Computed values

At the DFT-LDA level, Pt7Ga (space group Fm-3m, No. 225) (in the unit cell of Rh7Ga) (remark: doubtful) shows an electronic density of states near the Fermi level (within about 0.2 eV) of 0.993 states/eV per atom.
At the vdW-DF2 level, CaRhPtO6 (space group P312, No. 149) shows a net spin moment of 0.33 μB/atom.